crystal  symmetry  system  functional  remark  result
Al3Sc  Pm-3m  dissolved Cu, rich limits set by the pure elements or spontaneous vacancies, ignoring other compounds  DFT-r2SCAN  this method missed its lab check  activation energy for Al-vacancy-mediated diffusion at equilibrium under Al-rich conditions, referenced to the most stable site 2.74 eV; equilibrium activation energy for diffusion by the Al vacancy mechanism, relative to its most stable site (Sc-rich limit) 2.08 eV
tetragonal titanium trialuminide (TiAl₃)  I4/mmm  Cu dissolved, chemical-potential range limited by precipitation of the pure elements or by vacancies forming spontaneously, without other compounds as competing phases  PBEsol on r2SCAN geometries  the same calculation in r2SCAN missed its lab check; this route is in doubt  equilibrium activation energy for diffusion by the Al vacancy mechanism, relative to its most stable site (Ti-rich limit) 3.11 eV; activation energy for Al-vacancy-mediated diffusion at equilibrium under Al-rich conditions, referenced to the most stable site 3.98 eV
CuAl2  I4/mcm  dissolved Sn, rich limits set by the pure elements or spontaneous vacancies, ignoring other compounds  DFT-r2SCAN  this method missed its lab check; this route is in doubt  equilibrium activation energy for diffusion by the Al vacancy mechanism, relative to its most stable site (Cu-rich limit) 1.63 eV; activation energy for Al-vacancy-mediated diffusion at equilibrium under Al-rich conditions, referenced to the most stable site 1.87 eV